initially clean Ag(111) after adsorption of 10.4 Cl atoms per nm², periodic surface cell, 0.86 nm² in area | r2SCAN+rVV10 (remark: a rebuilt layer, which a real surface needn't reach; from a provisional projection) | mean ICOHP per Cl–Ag bond for added Cl coordinated to 4 Ag and lying more than 0.6 Å below at least one of them: -0.76 eV | avg. Cl-Ag ICOBI bond order (added Cl bonded to 4 Ag, ≥1 of them over 0.6 Å above it): 0.12